Calculated properties

Experimentally, Ni2P2O7 (β, C2/m) has a density of 4.1698 g/cm³ (single crystal, 853 K, X-ray density, high-temperature Weissenberg X-ray). Calculations on σ-Ni<sub>2</sub>P<sub>2</sub>O<sub>7</sub> [No. 14] with r2SCAN+U yield a shear modulus of 73.0 GPa, a Young's modulus (Y) of 186 GPa, a Poisson ratio of 0.27, a D<sub>calc</sub> of 4.23 g/cm3, a bulk modulus −V(∂P/∂V) of 136 GPa and an A<sub>U</sub> of 0.45.
Calculations on Ni<sub>3</sub>Ir [No. 139] with DFT (r2SCAN) yield a shear modulus of 109 GPa, a Young's modulus (Y) of 285 GPa, a Poisson ratio of 0.30, a D<sub>calc</sub> of 13.2 g/cm3, a bulk modulus −V(∂P/∂V) of 243 GPa and an A<sub>U</sub> of 0.90.
With r2SCAN+U, we obtain for Cs<sub>2</sub>AgCeBr<sub>6</sub> [No. 225] a shear modulus of 8.2 GPa, a Young's modulus (Y) of 22.1 GPa, a Poisson ratio of 0.34, a D<sub>calc</sub> of 4.37 g/cm3, a bulk modulus −V(∂P/∂V) of 23.2 GPa and an A<sub>U</sub> of 0.19.
With r2SCAN+rVV10, we obtain for C<sub>18</sub>H<sub>24</sub>CdN<sub>10</sub>O<sub>6</sub> [No. 2] a shear modulus of 7.8 GPa, a Young's modulus (Y) of 20.5 GPa, a Poisson ratio of 0.32, a D<sub>calc</sub> of 1.81 g/cm3, a bulk modulus −V(∂P/∂V) of 16.3 GPa and an A<sub>U</sub> of 1.5.
Calculations on Bi2 Cu1 Se5 Sn1 [Cmc2_1] with r2SCAN+rVV10 yield a shear modulus of 18.3 GPa, a Young's modulus (Y) of 47.1 GPa, a Poisson ratio of 0.29, a D<sub>calc</sub> of 7.13 g/cm3, a bulk modulus −V(∂P/∂V) of 35.5 GPa and an A<sub>U</sub> of 0.20.
With DFT (r2SCAN), we obtain for Mg<sub>2</sub>Zr<sub>2</sub>CuAgAu<sub>2</sub> [No. 115] a shear modulus of 39.4 GPa, a Young's modulus (Y) of 106 GPa, a Poisson ratio of 0.35, a D<sub>calc</sub> of 9.13 g/cm3, a bulk modulus −V(∂P/∂V) of 116 GPa and an A<sub>U</sub> of 1.1.
With DFT (r2SCAN), we obtain for LaSe2F [P-1] a shear modulus of 21.4 GPa, a Young's modulus (Y) of 55.7 GPa, a Poisson ratio of 0.30, a D<sub>calc</sub> of 5.48 g/cm3, a bulk modulus −V(∂P/∂V) of 44.4 GPa and an A<sub>U</sub> of 3.2.
With DFT (r2SCAN), we obtain for Ba<sub>2</sub>SrAg<sub>3</sub>O<sub>6</sub> [No. 123] a shear modulus of 30.5 GPa, a Young's modulus (Y) of 81.4 GPa, a Poisson ratio of 0.33, a D<sub>calc</sub> of 6.27 g/cm3, a bulk modulus −V(∂P/∂V) of 78.7 GPa and an A<sub>U</sub> of 2.5.